{"formula": "ordered Sr₀.₅Ca₁.₅Cu", "sg": "P4mm, tetragonal", "xc": "OFR2", "calculated E_g [eV]": 0.0}
{"formula": "CdSc₂In", "sg": "C2/m, monoclinic", "xc": "SOGGA11", "density of states within about 0.4 eV of the Fermi energy [states/eV per atom]": 0.807}
{"formula": "CaCdAl₈O₁₄", "sg": "C2, monoclinic", "case": "+0.75% uniaxial strain along [010]", "xc": "r2SCAN+D3(BJ)", "average high-frequency dielectric constant": 2.778, "long-wavelength refractive index n_∞ averaged over polarisation directions": 1.667}
{"formula": "La₂Co₂Al", "sg": "Immm, orthorhombic", "xc": "DFT-r2SCAN", "lowest zone-center optical phonon frequency (negative if imaginary) [1/cm]": 66.18}